RuPd2O6 [P-31m] / PBEsol+DMFT / maximum long-time d-shell magnetic moment in the paramagnetic phase: 1.669 Bohr magnetons / instantaneous d-shell moment (maximum over sites): 2.075 Bohr magnetons
SnTeS4 [Pmn21], In_Te defect, 1 of 4 replaced / SCAN+rVV10 (remark: doubtful: the moment doesn't fit the electron count, so bands are partly filled on this k-mesh) / total spin moment per cell: 0.555 Bohr magnetons / maximum atom-resolved spin moment: 0.050 Bohr magnetons